With r²SCAN, we obtain for AlScIn2N4 (space group P2/m) a density of 6.564 g/cm^3, a mean nearest-neighbor separation of 2.192 Å, an a-axis length of 5.489 Å, a unit cell dimension b of 3.180 Å, a length of lattice vector c of 5.495 Å and a β (conventional cell) of 109.4 deg.
With LDA+U, we obtain for NiO2 (space group R-3m) a lowest optical phonon frequency at Γ (imaginary shown as negative) of 553.5 cm⁻¹.